DFT results

Task: estimate the hybrid DFT (HSE06) result for CHf$_2$N$_2$Nb$_2$ in Imm2, no. 44.
Answer: electronic density of states near the Fermi level (within about 0.2 eV) 0.251 states/eV per atom

Q: What does DFT (PBEsol) give for CoPt$_2$Si$_3$ in P2$_1$/m, no. 11?
A: The volume is 13.2 Å3/atom.

Task: estimate the DFT (PBEsol) result for neutral Pd on the Sn site ($\mathrm{Pd_{Sn}}$) in AuPd$_8$Sn$_2$ in Immm, no. 71 (33-atom cell).
Answer: electronic density of states near the Fermi level (within about 0.4 eV) 0.669 states/eV per atom

Task: estimate the BEEF-vdW result for TaW6 in R-3 (remark: doubtful: it includes the strain energy of another functional's geometry).
Answer: ΔH$_f$ -0.04 eV per atom

Task: estimate the r²SCAN+D3(BJ)-ATM+SOC result for a Nb atom occupying a Sc lattice site ($\mathrm{Nb_{Sc}}$) in Ag$_2$SbSc in P4/mmm, no. 123 (1 in 8).
Answer: electronic density of states near the Fermi level (within about 0.4 eV) 0.325 states/eV per atom

Q: What does vdW-DF-C09 give for an Ag atom occupying a Mg lattice site ($\mathrm{Ag_{Mg}}$) in BaMgZn$_2$ in R-3m, no. 166 (25% Ag)?
A: The electronic density of states near the Fermi level (within about 0.4 eV) is 0.641 states/eV per atom.

Q: What does DFT (PBEsol) give for Ag$_4$Au$_8$LaY in P4/mmm, no. 123?
A: The electronic density of states near the Fermi level (within about 0.4 eV) is 0.475 states/eV per atom and the energy of mixing ΔE$_{mix}$ (reference states: LaAu$_4$Ag$_2$ and YAu$_4$Ag$_2$, both in space group I4/mmm) is 0.629 meV per atom.

Q: What does r²SCAN+rVV10 give for GeMnNi$_4$ in C2/m, no. 12?
A: The magnetization M is 0.79 Bohr magnetons per atom.

Task: estimate the rev-vdW-DF2 result for a Tl atom occupying an Al lattice site ($\mathrm{Tl_{Al}}$) (4-fold site) in Al$_3$La$_2$Pd$_4$Zn in C222, no. 21 (1 in 9) (remark: doubtful: it includes the strain energy of another functional's geometry).
Answer: energy of substitution 0.94 eV

Task: estimate the DFT (r2SCAN) result for a Si atom occupying a Ge lattice site ($\mathrm{Si_{Ge}}$) in Ge$_6$Ru$_7$Zr$_4$ in Im-3m, no. 229 (1 in 12).
Answer: electronic density of states near the Fermi level (within about 0.4 eV) 0.502 states/eV per atom

Q: What does DFT (r2SCAN) give for an As atom occupying a Ga lattice site ($\mathrm{As_{Ga}}$) in chalcopyrite CuGaTe$_2$ (1 in 8)?
A: The lattice constant a is 6.057 Å, the length of lattice vector c is 12.06 Å, the mean dopant-site bond length (CN = 4) is 2.801 Å and the lattice volume change on a per-atom basis is 1.219 %.

Task: estimate the hybrid DFT (HSE06) result for the (100) surface of La$_4$Pt$_4$Sr in I4/m, no. 87 (9.5 Å film).
Answer: calculated VBM–CBM gap 0.00 eV